DFT results

- Ru–ring bond cleavage in Ru(cyclo[CH2CHCHCHCHCH])(C6H6)* on Ru(10-11) to give adsorbed Ru(C6H6) and adsorbed cyclo[CH2CHCHCHCHCH]: optB88-vdW//rev-vdW-DF2 (remark: the same calculation in rev-vdW-DF2 missed its lab check) activation barrier from the adsorbed reactant 0.29 eV
- the reaction Mo(PhEt)* → Mo(cyclo[C(CHCH3)CHCHCHCHCH])* + H* on Mo(111), PhEt: ethylbenzene: optB88-vdW//rev-vdW-DF2 (remark: the same calculation in rev-vdW-DF2 missed its lab check) activation barrier from the adsorbed reactant 0.59 eV